Computed values

compound, space group, theory, result
PaCo5P2, Immm, r2SCAN, 6d orbital population per Pa atom (occupied states) 3.4; Pa 6d-band center vs. E_F (occupied states) -3.55 eV; 5f orbital population per Pa atom (occupied states) 1.7; Pa 5f-band center vs. E_F (occupied states) -1.59 eV; 3d orbital population per Co atom (occupied states) 7.9; Co 3d-band center vs. E_F (occupied states) -2.11 eV
orthorhombic SrCo2Ga2, "Fddd, #70", r2SCAN, atomic volume 18.7 Å3/atom
tetragonal PaCuPO, "P4/nmm, #129", r2SCAN, N(E_F) 0.48 per eV per atom
YRhP, I41md, r2SCAN, PDOS(E_F) of yttrium 4d orbitals per eV per atom of Y 0.46; PDOS(E_F) of rhodium 4d orbitals per eV per atom of Rh 0.43; PDOS(E_F) of phosphorus 3p orbitals per eV per atom of P 0.30